Computed values

With PBE, we obtain for SiGe (space group R3m) a lattice constant a of 3.969 Å and a lattice constant c of 38.88 Å. Calculations on Al substituting for Si in CdZnSiO4 (space group I212121) (1 in 4) with PBEsol (remark: doubtful) yield a net spin moment of the cell of 1 μB.